Crystal, Symmetry, Method, Result
Cr3Se2S2, C2/m, r²SCAN, distance between the nearest chromium and sulfur atoms 2.39 angstrom; distance between the nearest chromium and selenium atoms 2.59 angstrom
orthorhombic NdAsS, No. 62, r²SCAN, As–As nearest-neighbor distance 2.56 angstrom; distance between the nearest neodymium and sulfur atoms 2.87 angstrom
orthorhombic Y3ZrP4, No. 65, r²SCAN, distance between the nearest zirconium and phosphorus atoms 2.71 angstrom; distance between the nearest yttrium and phosphorus atoms 2.78 angstrom
rhombohedral Ca4Ag3Sn, No. 166, r²SCAN, distance between the nearest calcium and silver atoms 3.18 angstrom; distance between the nearest calcium and tin atoms 3.23 angstrom
tetragonal Na2MnGeSe4, No. 82, r2SCAN+rVV10, distance between the nearest germanium and selenium atoms 2.36 angstrom; distance between the nearest manganese and selenium atoms 2.51 angstrom; distance between the nearest sodium and selenium atoms 2.81 angstrom
monoclinic InAlTe3, No. 14, r2SCAN+rVV10, distance between the nearest aluminum and tellurium atoms 2.60 angstrom; distance between the nearest indium and tellurium atoms 2.83 angstrom
monoclinic K2MgPuSe4, No. 10, r2SCAN+rVV10, distance between the nearest magnesium and selenium atoms 2.79 angstrom; distance between the nearest plutonium and selenium atoms 2.79 angstrom; distance between the nearest potassium and selenium atoms 3.25 angstrom
Sr2Ir3Sn, R-3m, r²SCAN, distance between the nearest iridium and tin atoms 2.73 angstrom; distance between the nearest strontium and iridium atoms 3.20 angstrom
rhombohedral ordered LaMg1.5Zn1.5, No. 160, r²SCAN, distance between the nearest magnesium and zinc atoms 2.98 angstrom; distance between the nearest lanthanum and zinc atoms 3.01 angstrom; Mg–Mg nearest-neighbor distance 3.11 angstrom
LiTl2USe4, P2/m, r2SCAN+rVV10, distance between the nearest uranium and selenium atoms 2.66 angstrom; distance between the nearest lithium and selenium atoms 2.74 angstrom; distance between the nearest thallium and selenium atoms 3.22 angstrom
triclinic C8H12F6N3P, No. 2, r2SCAN+rVV10, distance between the nearest carbon and hydrogen atoms 1.08 angstrom; distance between the nearest carbon and nitrogen atoms 1.16 angstrom; distance between the nearest phosphorus and fluorine atoms 1.61 angstrom
La2NiRu, P21/m, r²SCAN, distance between the nearest nickel and ruthenium atoms 2.61 angstrom; distance between the nearest lanthanum and ruthenium atoms 2.86 angstrom